First-principles data

* RbMnAs in P4/nmm, neutral Mn-on-As antisite, 24-atom cell: optB88-vdW (remark: doubtful: this method may have relaxed the cell to another structure than the given one) density of states within about 0.4 eV of the Fermi level 0.708 states/eV per atom, spin polarisation near the Fermi level 7.28 %, net spin moment of the cell 1.657 μB, largest spin moment on one atom 3.146 μB
* TiCr₅Si₂ in P4̄m2, tetragonal: MS1 density of states within about 0.4 eV of the Fermi level 0.600 states/eV per atom